DFT results

| crystal | space group | system | method | remark | result |
|---|---|---|---|---|---|
| Ga$_{2}$ScN$_{3}$ | Cm, No. 8 | - | PBE | - | bulk elastic modulus 154 GPa |
| pyrochlore Ir$_{2}$Pb$_{2}$O$_{7}$ | - | neutral iridium vacancy defect (VIr), vs. pure elements, 44 atoms/cell | MACE-MPA-0 (machine-learned potential) | - | E$_{f}$ 3.44 eV |
| Na$_{2}$HCl | R$\bar{3}$m, No. 166 | - | PBEsol | - | volume 18.2 Å^3/atom |
| LaYO3 | P3m1 | (11-20) surface, 3.8 Å film | PBEsol | - | computed electronic band gap 2.92 eV |
| Cu$_{2}$InAlO$_{4}$ | P$\bar{6}$m2, No. 187 | - | RPBE | doubtful: it includes the strain energy of another functional's geometry | formation energy -1.31 eV atom⁻¹ |
| Bi$_{3}$SbTe$_{6}$ | - | neutral tellurium vacancy defect (VTe) (site 5 of 6) in a sheet, calculated in a cell of 20 atoms | rSCAN | doubtful | E$_{vac}$ − E$_{VBM}$ 4.95 eV |
| CdSnAs2 | R-3m | (11-20) surface, 4.0 Å film | LDA | - | E$_{vac}$ − E$_{VBM}$ 5.39 eV |
| Al$_{4}$B$_{4}$N$_{7}$As | Pm, No. 6 | carbon incorporated on the nitrogen sublattice (CN) (site 2 of 7), dopant: C, 3.57% | r2SCAN+rVV10 | doubtful: the k-mesh, or the interpolation on it, may be too coarse | electronic DOS in a window of about ±0.4 eV centered on the Fermi energy 0.015 states/eV per atom |